Calculated properties

Within RPBE on r2SCAN geometries, Ru dissolved in orthorhombic MoN (#62) (rich limits set by the pure elements or spontaneous vacancies, ignoring other compounds) (remark: the same calculation in r2SCAN missed its lab check; the perfect host can distort, which makes this less sure; this route is in doubt) is found to have an equilibrium activation energy of diffusion by Mo vacancies, from its most stable site (Mo-rich) of 2.95 eV and an equilibrium activation energy of diffusion by Mo vacancies, from its most stable site (N-rich) of 2.51 eV.